{"formula": "SiH3SiH2 adsorbed on Ni/Si-terminated NiSi(111) precovered with 1.3 iPr-amd per nm²", "case": "1.54 nm² cell, iPr-amd: N,N'-diisopropylacetamidinate", "xc": "RPBE//rev-vdW-DF2", "remark": "the same calculation in rev-vdW-DF2 missed its lab check on clean surfaces", "formation energy (against SiH4(g) and H2(g)) [eV]": 0.24}
{"formula": "orthorhombic YSi", "sg": "Cmcm, no. 63", "case": "yttrium–silicon divacancy", "xc": "r²SCAN", "remark": "not checked against measurements; a lower path may exist; uses lower magnetic states in which it wasn't relaxed", "migration volume (along b) [Å³]": -4.1, "Vineyard attempt frequency (along b) [THz]": 380, "magnitude of the saddle's imaginary frequency (along b) [THz]": 3.6}